First-principles data

FeZn13 [C2/m], +2% biaxial strain in the (001) plane, other dimensions held; LDA; DOS near EF (about ±0.4 eV): 0.319 states/eV per atom; spin polarization near the Fermi level: -10.58 %; max. atomic spin moment ms: 0.713 μB
Ni₅Cu₃Al₄ [P3m1], at 15 GPa; r2SCAN; DOS near EF (about ±0.4 eV): 0.437 states/eV per atom
Co₂Al₅ [P6₃/mmc], +3% biaxial strain in the (0001) plane; r2SCAN; DOS near EF (about ±0.4 eV): 0.297 states/eV per atom; total energy per atom referenced to zero strain: 21.74 meV per atom; average of the two in-plane principal stresses (tension taken as positive): 8.264 GPa
Ruddlesden–Popper Sr₃Co₂O₅Cl₂; LDA; DOS near EF (about ±0.4 eV): 0.587 states/eV per atom; spin polarization near the Fermi level: -64.57 %; max. atomic spin moment ms: 1.279 μB
Co₃NiSi₄ [P2₁], +4.5% biaxial strain in the (100) plane; LDA (remark: doubtful: the average over energy may be far from the value at the Fermi level itself, and can even change the other way); DOS near EF (about ±0.4 eV): 0.402 states/eV per atom
Ta3Nb2VN6 [P3], -1.2% biaxial strain in the (0001) plane; PBE; DOS near EF (about ±0.4 eV): 0.159 states/eV per atom; total energy per atom referenced to zero strain: 6.587 meV per atom; average of the two in-plane principal stresses (tension taken as positive): -7.951 GPa
W₃VS₈ [Pmm2], +1.6% uniaxial strain along [100], other dimensions held; PBE+D3(BJ); DOS near EF (about ±0.4 eV): 0.235 states/eV per atom; total energy per atom referenced to zero strain: 2.973 meV per atom; tension-positive uniaxial stress: 3.598 GPa
Co₃Pt₂Si₁₀ [I4/mmm], on the lattice of Co3Ni2Si10; WC; DOS near EF (about ±0.4 eV): 0.213 states/eV per atom